formula & space group & system & functional & effective mass of electrons [mₑ] \\
\hline
Ca1 N2 Zn2 & No. 164 & in the unit cell of SrZn$_2$N$_2$ & DFT (r2SCAN) & 0.11 \\
ordered Ge$_{0.4}$Si$_{0.6}$ & No. 12 & +1% (001) biaxial strain & DFT (r2SCAN) & 0.26 \\
Cu3AgBr4 & P-43m & - & GFN1-xTB (tight binding) & 0.43 \\
ordered Mg$_{0.5}$Cd$_{0.5}$Cu$_2$SiSe$_4$ & No. 6 & -2% (001) biaxial strain & DFT (PBE) & 0.12 \\
ordered BaZr$_{0.5}$Ti$_{0.5}$O$_3$ & No. 225 & - & rev-vdW-DF2 & 0.58 \\
GaAl3N4 & Pm & +1.2% shear strain between [100] and [010] & DFT (r2SCAN) & 0.29 \\
ordered CdS$_{0.5}$Se$_{0.5}$ & No. 24 & -1% (001) biaxial strain & DFT-LDA & 0.06 \\
Mg4TeSeS2 & Cm & - & MS2 & 0.27 \\
Ga1 In1 O3 & No. 148 & - & DFT (r2SCAN) & 0.20 \\
AgHg2GaS4 & Pmn21 & - & SCAN & 0.08 \\
SnGe2SiO8 & Pmmm & - & DFT (PBEsol) & 0.22 \\
ordered Si$_{0.5}$Ge$_{2.5}$N$_4$ & No. 6 & +1.5% [001] uniaxial strain, lateral dimensions fixed & mBJ & 0.33 \\
Hf1 O6 Sc2 Sr1 & No. 44 & +0.75% (001) biaxial strain & DFT (PBEsol) & 1.34 \\
C3 Si2 & No. 119 & [001] axis strained uniaxially by -2.4% & LAK & 0.35 \\
Ge5Si7 & P3m1 & - & DFT (PBE) & 0.28 \\
thortveitite-type indium disilicate & - & -1% (001) biaxial strain & DFT (PBEsol) & 0.35 \\